a-InGaZnO$_{4}$ cooled at a rate of 270 × 10¹² K/s, O atom (bonded to 1 In, 1 Ga and 2 Zn; 3.48 Å from the defect) at interstitial H (charge -1; as a hydroxyl; nearest metals Ga at 2.3 Å, Ga at 2.6 Å, In at 2.9 Å, Ga at 2.9 Å and Zn at 3.0 Å); r2SCAN meta-GGA (remark: such values missed their lab check; a learned potential made the glass; metals trap two of the electrons, and in HSE06 such forms are almost never as stable as charge +1; includes a lasting rearrangement of the glass); ¹⁷O quadrupolar coupling constant C_Q 2.44 MHz; quadrupole asymmetry parameter η 0.79
gaseous Cu(NH2)2, name: diamidocopper; ωB97X-D3(BJ); zero-point vibrational energy (ZPVE) 1.364 eV; ω$_{min}$ (harmonic) 123 1/cm; highest normal-mode frequency (harmonic) 3669 1/cm
δ-ZnCl2(100), reaction Zn* + 2 Cl* + 2 N2H4(g) → Zn vacancy + ZnCl2(N2H4)2(g) at a top Zn atom (originally bonded to 4 Cl), 1.82 nm² cell; ωB97M-V//r2SCAN+rVV10 (remark: not checked against measurements); overall reaction energy, normalised to the number of atoms removed 0.50 eV
the reaction CCO* → C2* + O* on Ru(0001) precovered with 13.8 O per nm², 1.02 nm² cell; rev-vdW-DF2 (remark: not checked against measurements); reaction energy at infinite separation of the adsorbed species 3.67 eV
4H-SiC, V$_\text{C}$-O$_\text{C}$ associate, global-minimum configuration found for each charge state; DD-r2SCAN (remark: not checked against measurements); V$_{rel}$ (q = 0) -1.5 Å3; dE_f/dε for biaxial strain in the (001) plane, tension positive, q = 0 243 meV/%; minimum ∂E$_{form}$/∂ε over orientations, uniaxial tension along [100] with lateral relaxation, charge state 0 -74 meV/%; rate of change of the formation energy with uniaxial-stress tensile strain along [100], q = 0, highest value over orientations 183 meV/%
antipolar orthorhombic (Pbca) Hf0.5Zr0.5O2 with Mg on 3.12% of the cation sites and compensating vacancies on 1.56% of the O sites, clamped to the polar phase's (001) plane at +2% biaxial strain, in its own lowest orientation, one quasi-random Zr16Hf15MgO63 cell; DFT-LDA (remark: not checked against measurements); calculated band gap (counting any defect levels) 3.81 eV
nitrogen at the Σ9 (114)[1$\bar{1}$0] symmetric tilt grain boundary in fcc copper, 1.08 nm² per solute atom; GGA-PBEsol (remark: only its sign in r2SCAN was checked against measurements; the fracture surfaces are metastable); effect of solute on work of separation, per solute atom, Rice-Wang (positive = cohesion-enhancing, negative = embrittling), ground-state solute site on either fracture surface -1.09 eV
HfSiO$_{4}$ in I4$_{1}$/amd, V$_\text{O}$-N$_\text{O}$ associate, charge +2, spin 1/2, about Cs symmetry, nucleus: N with 1 Si at 1.77 Å and 2 Hf at 2.20 to 2.26 Å, part of the defect and with the most spin; r2SCAN on HSE06 geometries (remark: in a test radical the isotropic part was over 25% off the all-electron value); isotropic hyperfine parameter A$_{iso}$ of ¹⁴N 51.5 MHz; ¹⁴N anisotropic hyperfine constant b (A∥ = a + 2b) 39.3 MHz
amorphous In-Ga-Zn oxide (In:Ga:Zn = 4:2:3), Ga atom (bonded to 4 O; to 5 O without the defect; 2.40 Å from the defect) at an O vacancy (charge +2; the missing O was bonded to 1 In, 2 Ga and 1 Zn; nearest metals In at 2.2 Å, Ga at 2.2 Å, Ga at 2.4 Å, Zn at 3.1 Å and Ga at 3.2 Å); r2SCAN meta-GGA (remark: such values missed their lab check; a learned potential made the glass; the structure isn't a minimum in HSE06); ⁷¹Ga quadrupolar coupling constant C_Q 21.0 MHz; quadrupole asymmetry parameter η 0.36
proton bonded to O at the 180° domain wall on (100) in polar orthorhombic (Pca2₁) ZrO$_{2}$, with the tetragonal pattern reversed and the polar layers in register, charge +1, defect at (0.25, 0.75, 0.25) of the non-polar parent's cell, 3-fold O site, one defect per 51 Å² of wall, wall moving with oxygen crossing the cation plane; r2SCAN on r2SCAN+rVV10 geometries (remark: not checked against measurements); domain-wall propagation barrier in the absence of the defect, at equal wall area 0.071 eV
the reaction AlH* → Al* + H* on Al/Co-terminated CoAl(110); rev-vdW-DF2; d(Al–H) at the transition state for the bond being cleaved 2.10 Å; ν$_{imag}$ of the transition state (magnitude, slab frozen) 229 1/cm; net adsorbate charge at the transition state from Bader analysis 0.58 e; change in forward activation energy on including zero-point energy -0.05 eV
substrate-free GeO$_{2}$ film (tetragonal rutile, P42/mnm) with (101) orientation and 6 layers of cations, 2×1 in-plane cell, uptake of 2 HCl per face per 46 Å²; r2SCAN+rVV10 (remark: not checked against measurements); mean d(cation–Cl) for 1-coordinate Cl at the surface 2.26 Å; mean QTAIM charge of surface chlorine bonded to 1 cation -0.54 e; average bond length d$_{avg}$ of surface O coordinated to 2 metal atoms 1.79 Å; average Bader charge of 2-fold coordinated surface O -1.23 e; average bond length d$_{avg}$ of surface O coordinated to 3 metal atoms 1.93 Å; average Bader charge of 3-fold coordinated surface O -1.27 e